Simulation summary

* NbRh2B2 [Cc]: DFT-r2SCAN degree of current spin polarization (negative when minority-spin dominated) 0.0 %, minimum directional plasma frequency 1.52 eV, largest principal plasma frequency 2.64 eV, ρ0λ 27.9 10⁻¹⁶ Ω m², ρ × λ (best axis) 18.8 10⁻¹⁶ Ω m², ρλ along the worst axis 44.6 10⁻¹⁶ Ω m²
* ScHf2Sb [I-4]: DFT-r2SCAN degree of current spin polarization (negative when minority-spin dominated) 0.0 %, minimum directional plasma frequency 1.28 eV, largest principal plasma frequency 2.29 eV, ρ0λ 33.2 10⁻¹⁶ Ω m², ρ × λ (best axis) 18.9 10⁻¹⁶ Ω m², ρλ along the worst axis 53.6 10⁻¹⁶ Ω m²
* MoPoTe2 [Pmm2]: r2SCAN+rVV10 degree of current spin polarization (negative when minority-spin dominated) 0.0 %, √⟨v_F²⟩ 8.26 10⁵ m/s, minimum directional plasma frequency 0.45 eV, ρ0λ 29.3 10⁻¹⁶ Ω m², ρ × λ (best axis) 15.7 10⁻¹⁶ Ω m², ρλ along the worst axis 773.9 10⁻¹⁶ Ω m²
* Ti2Pd2In [P4/mbm]: DFT-r2SCAN degree of current spin polarization (negative when minority-spin dominated) 0.0 %, minimum directional plasma frequency 2.56 eV, largest principal plasma frequency 5.12 eV, ρ0λ 13.8 10⁻¹⁶ Ω m², ρ × λ (best axis) 8.1 10⁻¹⁶ Ω m², ρλ along the worst axis 21.4 10⁻¹⁶ Ω m²
* K2NaPtGe4 [Pmmn]: r2SCAN+rVV10 degree of current spin polarization (negative when minority-spin dominated) 0.0 %, √⟨v_F²⟩ 5.74 10⁵ m/s, minimum directional plasma frequency 0.57 eV, ρ0λ 35.2 10⁻¹⁶ Ω m², ρ × λ (best axis) 22.7 10⁻¹⁶ Ω m², ρλ along the worst axis 375.9 10⁻¹⁶ Ω m²
* Mn3SnH [Pm-3m]: DFT-r2SCAN degree of current spin polarization (negative when minority-spin dominated) 0.0 %, minimum directional plasma frequency 3.14 eV, largest principal plasma frequency 3.14 eV, ρ0λ 21.5 10⁻¹⁶ Ω m², ρ × λ (best axis) 21.5 10⁻¹⁶ Ω m², ρλ along the worst axis 21.5 10⁻¹⁶ Ω m²
* WTe2Br [Pmmn]: r2SCAN+rVV10 degree of current spin polarization (negative when minority-spin dominated) 0.0 %, √⟨v_F²⟩ 3.70 10⁵ m/s, minimum directional plasma frequency 1.25 eV, ρ0λ 27.0 10⁻¹⁶ Ω m², ρ × λ (best axis) 13.5 10⁻¹⁶ Ω m², ρλ along the worst axis 107.6 10⁻¹⁶ Ω m²
* PdGaO2 [R-3m]: DFT-PBE degree of current spin polarization (negative when minority-spin dominated) 0.0 %, plasma frequency spread Δωp (max − min) 3.32 eV